Calculated properties

DFT (r2SCAN) gives Mg2PdB2 [P6_3/mmc, No. 194] a formation energy of -0.29 eV atom⁻¹. DFT (r2SCAN) gives ordered SrMg0.5Zn1.5 [P-6m2, No. 187] a volume of 27.1 Å^3/atom. DFT (r2SCAN) gives DyWB4 [Pbam, No. 55] a r2SCAN full-QHA average linear CTE at room temperature of 5.2 ppm/°C and a degree of cancellation of the positive thermal expansivity contribution by negative-γ phonon modes at room temperature (r2SCAN meta-GGA) of 0.0 %. hybrid DFT (HSE06) predicts that MgBeF4 [I-4] has a theoretical smallest direct band-gap energy Eg,dir of 9.07 eV. r2SCAN+rVV10 gives Cs2AgAuS2 [C2/m, No. 12] a volume of 32.0 Å^3/atom. DFT (r2SCAN) gives PtBe2 [I4/mmm, No. 139] a net magnetic moment μ of 0.00 μ_B/atom. hybrid DFT (HSE06) gives KNO3 [Pmmn, No. 59] a theoretical band gap of 5.14 eV. DFT (r2SCAN) predicts that ScIn2Te3 [P-3m1, No. 164] has a formation energy of -0.76 eV atom⁻¹. DFT (r2SCAN) gives Mg3In [Cmmm, No. 65] a volume of 22.7 Å^3/atom. r2SCAN+D4 predicts that P2Se2S [P1] has a formation energy of -0.10 eV atom⁻¹. r2SCAN, from the optical spectrum predicts that Sr2Sn3Bi3 [R-3m, No. 166] has a Drude plasma energy ħω_p of 5.51 eV. r2SCAN+rVV10, from the Fermi surface predicts that NiTe [R-3m, No. 166] has a mean plasma frequency of 5.48 eV. linear response in PBEsol predicts that Ni2In3 [P-3m1, No. 164] has a total EPC strength of 0.16. DFT (r2SCAN) predicts that PbHfO3 [I4cm, No. 108] has a formation energy of -2.75 eV atom⁻¹. r2SCAN+rVV10 predicts that BaBeF4 [I4_1/amd, No. 141] (remark: without LO-TO splitting) has a highest Γ-point phonon frequency of 820 cm-1. Boltzmann equation in PET-MAD, on a structure that the potential relaxed and DFT didn't predicts that RbLa2CuTe4 [Cmcm, No. 63] (temperature: 300) has an average lattice thermal conductivity at room temperature from the Boltzmann transport equation with a machine-learned potential of 1.00 W m⁻¹ K⁻¹, a phonon thermal conductivity in the direction of highest conductivity at room temperature from Boltzmann transport calculations with an ML potential of 1.49 W m⁻¹ K⁻¹, a lowest principal lattice thermal conductivity (LTC) at room temperature from a phonon BTE calculation with a machine learning potential (MLP) of 0.76 W m⁻¹ K⁻¹, a lattice thermal conductivity anisotropy ratio κ_max/κ_min at room temperature (BTE, machine-learned potential) of 1.97, a directionally averaged lattice thermal conductivity κL of the isotopically pure crystal at room temperature from the phonon BTE with an ML potential of 1.01 W m⁻¹ K⁻¹ and a MLIP-predicted mean relative line width of the phonon modes at room temperature from the Peierls-Boltzmann equation of 2.7 %.